Task: estimate the PET-MAD-S 1.6 (machine-learned potential) result for neutral In_Bi in Bi2IInSe4 (space group C2/m) (24-atom host supercell, chemical potentials taken from the elemental phases).
Answer: ΔE_f 0.18 eV

Q: What does optB88-vdW give for the (100) surface of InGa3 (space group I4/mmm) (4.1 Å film) (remark: doubtful: it includes the strain energy of another functional's geometry)?
A: The E_surf is 0.57 J m⁻².